Within RPBE ΔSCF on r²SCAN+rVV10 geometries, a surface Mo atom (bonded to 10 Mo, and to Al of the adsorbate; 0.1 Å below the adsorbate-free surface's top heavy atom) beside intact adsorbed AlMeCl2 on bare Mo(110) slab (surface coverage 0.89 nm⁻²) (remark: its lab check passed, but had no case like this; at best metastable, as a reacted form is lower) is found to have a Mo 3d5/2 binding energy (referenced to the Fermi level, calibrated to one measured line) of 227.45 eV and a binding energy offset of the molybdenum 3d5/2 photoemission peak from the substrate's own peak of -0.45 eV.